formula, symmetry, system, functional, remark, result
Al5P3Se3, Pmm2, 300 K, r2SCAN, -, median free path of the heat carriers 80 nm; median heat-carrier speed 2.6 km/s; median heat-carrier lifetime 31 ps
MgAl4O7, C2/c, -, r2SCAN, -, Fröhlich coupling constant α for electrons 4.10; conduction-band polaron binding energy 192 meV; electron effective mass including polaronic renormalisation 1.1 m_e; hole–LO-phonon Fröhlich coupling α_h 10.2; mean energy of the longitudinal polar phonons 44 meV
Ba5Bi2O2, P4/mmm, -, r2SCAN+rVV10 and r2SCAN, -, Fröhlich coupling constant α for electrons 1.10; conduction-band polaron binding energy 25 meV; electron effective mass including polaronic renormalisation 0.26 m_e; hole–LO-phonon Fröhlich coupling α_h 1.13; polaron binding energy E_p (holes) 25 meV; polaron-renormalized hole effective mass 0.33 m_e
Zn2TeS, P-4m2, -, r2SCAN, -, 1D u_rms(Zn) at 0 K 0.049 Å; 1D u_rms(Te) at 0 K 0.038 Å; 1D u_rms(S) at 0 K 0.051 Å
BiRuSe, P21/c, holes, r2SCAN with spin–orbit coupling, "The undoped crystal's own electrons and holes change the coefficient by 10 μV/K or more up to 10¹⁹ per cm³ at 600 K and up to 10²⁰ at 900 K, and the second set's often at heavier doping and lower temperature too. Those values, of which some even have their sign reversed, hang on the gap, and on giving electrons and holes the same relaxation time. r2SCAN usually makes a gap too narrow. HSE06 gives these bands a gap of 0.80 eV", "Seebeck coefficient (1e+18 cm⁻³ doping, 600 K) 6 μV K⁻¹; Seebeck coefficient (1e+19 cm⁻³ doping, 600 K) 418 μV K⁻¹; Seebeck coefficient (1e+20 cm⁻³ doping, 600 K) 303 μV K⁻¹; Seebeck coefficient (1e+21 cm⁻³ doping, 600 K) 137 μV K⁻¹"
AgErGe, P-62m, electrons, r2SCAN with spin–orbit coupling, "The undoped crystal's own electrons and holes change the coefficient by 10 μV/K or more up to 10²⁰ per cm³ at 300 K, up to 10²¹ at 600 K and up to 10²¹ at 900 K, and the second set's often at heavier doping and lower temperature too. Those values hang on the overlap, and on giving electrons and holes the same relaxation time. r2SCAN can close a real gap. In the DFT code and without spin-orbit coupling, HSE06 gives these bands no gap", "Seebeck coefficient (1e+18 cm⁻³ doping, 300 K) -17 μV K⁻¹; Seebeck coefficient (1e+19 cm⁻³ doping, 300 K) -18 μV K⁻¹; Seebeck coefficient (1e+20 cm⁻³ doping, 300 K) -19 μV K⁻¹; Seebeck coefficient (1e+21 cm⁻³ doping, 300 K) -12 μV K⁻¹"
hexagonal barium titanium selenide, -, -, r2SCAN+rVV10, has imaginary modes, lowest phonon frequency ω_min (imaginary shown as negative) -103 cm⁻¹
TaN, I41md, -, r2SCAN, -, longitudinal piezoelectric e constant maximised over direction 1.46 C/m2; maximum d_33 over all directions 2.5 pC/N; largest shear piezoelectric modulus d 2.7 pC/N; absolute hydrostatic piezoelectric constant d_h 0.5 pC/N; piezoelectric voltage constant g_33 maximized over crystal orientation 14.5 mV m/N; square of the maximum thickness-mode electromechanical coupling factor 1.8 %
barium hexathiohypodiphosphate, P2_1/c, 300 K, r2SCAN+rVV10, -, κ_L along a 1.4 W/(m·K); lattice thermal conductivity along [010] 1.1 W/(m·K); LTC along the c-axis 1.8 W/(m·K)
MoY2Ba3O9, C2/c, -, r2SCAN, -, Fröhlich coupling constant α for electrons 3.99; conduction-band polaron binding energy 257 meV; mean energy of the longitudinal polar phonons 61 meV
InAs3O9, Cc, -, r2SCAN, without LO-TO splitting, highest-frequency Γ mode without LO–TO splitting 1007 cm⁻¹
BaSr2As4, Fdd2, at 300 K, r2SCAN+rVV10, -, κ_L along a 1.4 W/(m·K); lattice thermal conductivity along [010] 1.4 W/(m·K); LTC along the c-axis 1.3 W/(m·K)